Simulation summary

Co3La2MnP4 [P-4m2, no. 115] (constrained to the La2MnIr3P4 lattice) was studied in HSE06, where its theoretical Eg equals 0.00 eV.
HfTiO4 [I-4m2] was studied in HSE06, where its theoretical Eg equals 3.84 eV. In experiments on HfTiO4 (orthorhombic, Pbcn), the optical gap is 3.42 eV (film, annealed, indirect allowed transition, XPS Hf:Ti 0.38:0.62, optical absorption).
SeSnTeZn [P3m1, no. 156] (constrained to the CdSnSeTe lattice) was studied in HSEsol, where its theoretical Eg equals 0.21 eV.
AgAu2Pb [Cmc21, no. 36] (biaxial ε∥ = -0.75%, (100) plane) was studied in PBEsol, where its theoretical Eg equals 0.00 eV.